DFT results

FePd<sub>2</sub>F<sub>8</sub> (C2/m, #12) by r2SCAN+U (remark: has imaginary modes) -> minimum phonon frequency (negative if imaginary) -165 cm^-1
SrSeS2 (C2/c) by r2SCAN+rVV10 (remark: has imaginary modes) -> minimum phonon frequency (negative if imaginary) -35 cm^-1, frequency of the highest phonon mode 383 cm^-1
tetragonal rubidium dihydrogen phosphate by r2SCAN (remark: has imaginary modes) -> minimum phonon frequency (negative if imaginary) -759 cm^-1, frequency of the highest phonon mode 1407 cm^-1, highest LO phonon frequency at Γ 1385 cm^-1
C<sub>12</sub>H<sub>30</sub>Cl<sub>3</sub>CoN<sub>6</sub> (R-3, #148) by r2SCAN+rVV10 (remark: has imaginary modes) -> minimum phonon frequency (negative if imaginary) -20 cm^-1, frequency of the highest phonon mode 3332 cm^-1, highest LO phonon frequency at Γ 3332 cm^-1
Zr<sub>5</sub>Ga<sub>4</sub> (P6<sub>3</sub>/mcm, #193) by r2SCAN (remark: has imaginary modes) -> minimum phonon frequency (negative if imaginary) -23 cm^-1, frequency of the highest phonon mode 253 cm^-1
Ag2VO2(PO4) (C2/m) by r2SCAN (remark: has imaginary modes) -> minimum phonon frequency (negative if imaginary) -10 cm^-1, frequency of the highest phonon mode 1087 cm^-1, highest LO phonon frequency at Γ 1080 cm^-1
CaBi<sub>2</sub>S<sub>2</sub>F<sub>4</sub> (I4/mmm, #139) by r2SCAN (remark: has imaginary modes) -> minimum phonon frequency (negative if imaginary) -76 cm^-1, frequency of the highest phonon mode 432 cm^-1, highest LO phonon frequency at Γ 431 cm^-1
Ca<sub>2</sub>MgFeO<sub>6</sub> (C2/m, #12) by r2SCAN+U (remark: has imaginary modes) -> minimum phonon frequency (negative if imaginary) -93 cm^-1
KNa<sub>3</sub>Al<sub>4</sub>Si<sub>4</sub>O<sub>16</sub> (P6<sub>3</sub>, #173) by r2SCAN (remark: has imaginary modes) -> minimum phonon frequency (negative if imaginary) -51 cm^-1, frequency of the highest phonon mode 1138 cm^-1, highest LO phonon frequency at Γ 1138 cm^-1
BaNbF6 (barium niobium fluoride) (#12) by r2SCAN (remark: has imaginary modes) -> minimum phonon frequency (negative if imaginary) -77 cm^-1, frequency of the highest phonon mode 625 cm^-1, highest LO phonon frequency at Γ 625 cm^-1
NbI<sub>3</sub> (niobium triiodide) (C2/m, #12) by r2SCAN+rVV10 (remark: has imaginary modes) -> minimum phonon frequency (negative if imaginary) -102 cm^-1, frequency of the highest phonon mode 212 cm^-1, highest LO phonon frequency at Γ 208 cm^-1
ilmenite silver antimonate by r2SCAN (remark: has imaginary modes) -> minimum phonon frequency (negative if imaginary) -18 cm^-1, frequency of the highest phonon mode 657 cm^-1, highest LO phonon frequency at Γ 652 cm^-1
BaMnS<sub>3</sub> (P6<sub>3</sub>/mmc, #194) by r2SCAN (remark: has imaginary modes) -> minimum phonon frequency (negative if imaginary) -37 cm^-1
SrBiBS<sub>4</sub> (C2/m, #12) by r2SCAN+rVV10 (remark: has imaginary modes) -> minimum phonon frequency (negative if imaginary) -39 cm^-1, frequency of the highest phonon mode 918 cm^-1, highest LO phonon frequency at Γ 914 cm^-1
Ta2W2O11 (R-3m) by r2SCAN+rVV10 (remark: has imaginary modes) -> minimum phonon frequency (negative if imaginary) -34 cm^-1, frequency of the highest phonon mode 1079 cm^-1, highest LO phonon frequency at Γ 1079 cm^-1
PbSnTe<sub>2</sub> (P4/mmm, #123) by r2SCAN+rVV10 (remark: has imaginary modes) -> minimum phonon frequency (negative if imaginary) -41 cm^-1
LaMn<sub>3</sub>Rh<sub>4</sub>O<sub>12</sub> (Im-3, #204) by r2SCAN+U (remark: has imaginary modes) -> minimum phonon frequency (negative if imaginary) -84 cm^-1, frequency of the highest phonon mode 670 cm^-1, highest LO phonon frequency at Γ 670 cm^-1
Sr2ScWO6 (P-1) by r2SCAN+U (remark: has imaginary modes) -> minimum phonon frequency (negative if imaginary) -28 cm^-1, frequency of the highest phonon mode 836 cm^-1
SnTeO<sub>4</sub> (Pnc2, #30) by r2SCAN (remark: has imaginary modes) -> minimum phonon frequency (negative if imaginary) -99 cm^-1, frequency of the highest phonon mode 696 cm^-1, highest LO phonon frequency at Γ 696 cm^-1
BiMoF6 (R-3) by r2SCAN+U (remark: has imaginary modes) -> minimum phonon frequency (negative if imaginary) -26 cm^-1, frequency of the highest phonon mode 576 cm^-1, highest LO phonon frequency at Γ 564 cm^-1
SrNb2O6 (P-31m) by r2SCAN (remark: has imaginary modes) -> minimum phonon frequency (negative if imaginary) -104 cm^-1, frequency of the highest phonon mode 749 cm^-1
Ba4Zr3S10 (I4/mmm) by r2SCAN+rVV10 (remark: has imaginary modes) -> minimum phonon frequency (negative if imaginary) -86 cm^-1, frequency of the highest phonon mode 463 cm^-1, highest LO phonon frequency at Γ 432 cm^-1
K<sub>2</sub>AuTaS<sub>4</sub> (Fddd, #70) by r2SCAN+rVV10 (remark: has imaginary modes) -> minimum phonon frequency (negative if imaginary) -13 cm^-1, frequency of the highest phonon mode 430 cm^-1
Ba<sub>3</sub>Mn<sub>2</sub>NbO<sub>9</sub> (C2/m, #12) by r2SCAN+U (remark: has imaginary modes) -> minimum phonon frequency (negative if imaginary) -306 cm^-1, frequency of the highest phonon mode 762 cm^-1
MnGeF<sub>6</sub> (Fm-3m, #225) by r2SCAN+U (remark: has imaginary modes) -> minimum phonon frequency (negative if imaginary) -56 cm^-1, frequency of the highest phonon mode 694 cm^-1, highest LO phonon frequency at Γ 690 cm^-1
La<sub>10</sub>Si<sub>8</sub>O<sub>3</sub> (P6/mmm, #191) by r2SCAN (remark: has imaginary modes) -> minimum phonon frequency (negative if imaginary) -80 cm^-1, frequency of the highest phonon mode 519 cm^-1
Ba<sub>3</sub>Dy<sub>4</sub>O<sub>9</sub> (R32, #155) by r2SCAN (remark: has imaginary modes) -> minimum phonon frequency (negative if imaginary) -16 cm^-1, frequency of the highest phonon mode 672 cm^-1
K2IrTe3O12 (C2/m) by r2SCAN (remark: has imaginary modes) -> minimum phonon frequency (negative if imaginary) -36 cm^-1, frequency of the highest phonon mode 816 cm^-1
Gd<sub>2</sub>Ni<sub>2</sub>O<sub>5</sub> (P4/mmm, #123) by r2SCAN+U (remark: has imaginary modes) -> minimum phonon frequency (negative if imaginary) -231 cm^-1, frequency of the highest phonon mode 751 cm^-1, highest LO phonon frequency at Γ 730 cm^-1
Li<sub>2</sub>AgSb (F-43m, #216) by r2SCAN (remark: has imaginary modes) -> minimum phonon frequency (negative if imaginary) -19 cm^-1, frequency of the highest phonon mode 360 cm^-1, highest LO phonon frequency at Γ 305 cm^-1
RbMnZrF<sub>7</sub> (Cmcm, #63) by r2SCAN+U (remark: has imaginary modes) -> minimum phonon frequency (negative if imaginary) -29 cm^-1, frequency of the highest phonon mode 595 cm^-1, highest LO phonon frequency at Γ 595 cm^-1
BiSc<sub>2</sub>WO<sub>8</sub> (Cmmm, #65) by r2SCAN (remark: has imaginary modes) -> minimum phonon frequency (negative if imaginary) -495 cm^-1